{"formula": "hexagonal MgScAu2Si2 (11-20)", "sg": "P-6m2, no. 187", "case": "d_slab = 6.3 Å", "xc": "DFT (PBEsol)", "N(E) within ~0.2 eV of EF [states/eV per atom]": 0.297}
{"formula": "tetragonal MnCo3Al4", "sg": "P4/mmm, no. 123", "xc": "HSEsol", "N(E) within ~0.2 eV of EF [states/eV per atom]": 0.205, "electron spin polarization in an energy window around EF [%]": -3.77, "largest local spin magnetic moment μ_spin [μB]": 3.258}
{"formula": "Ti4CuSi4", "sg": "C2/m", "case": "(010) surface, 7.2 Å film", "xc": "r2SCAN meta-GGA", "N(E) within ~0.2 eV of EF [states/eV per atom]": 0.904}
{"formula": "tetragonal ordered Mg0.5Zn0.5Pd (110)", "sg": "P4/mmm, no. 123", "case": "d_slab = 8.3 Å", "xc": "r2SCAN meta-GGA", "remark": "doubtful", "N(E) within ~0.2 eV of EF [states/eV per atom]": 0.346}
{"formula": "hexagonal IrRhZn4Si2 (11-20)", "sg": "P-6m2, no. 187", "case": "d_slab = 6.0 Å", "xc": "r2SCAN+SOC", "remark": "doubtful", "N(E) within ~0.2 eV of EF [states/eV per atom]": 0.428}
{"formula": "TiMn2Ga3", "case": "(100) thin film, ~8 Å thick ({110} of the parent tetragonal lattice), outermost Ga replaced by Al", "xc": "r2SCAN meta-GGA", "remark": "doubtful", "N(E) within ~0.2 eV of EF [states/eV per atom]": 0.558, "electron spin polarization in an energy window around EF [%]": -17.50, "largest local spin magnetic moment μ_spin [μB]": 3.750}
{"formula": "tetragonal AgZnGa (110)", "sg": "I4mm, no. 107", "case": "d_slab = 12.2 Å", "xc": "HSE06 hybrid DFT", "N(E) within ~0.2 eV of EF [states/eV per atom]": 0.252}
{"formula": "Ru3Co", "sg": "P63/mmc", "case": "(0001) surface, 4.2 Å film", "xc": "MS0", "N(E) within ~0.2 eV of EF [states/eV per atom]": 1.048, "electron spin polarization in an energy window around EF [%]": -16.32, "largest local spin magnetic moment μ_spin [μB]": 1.715}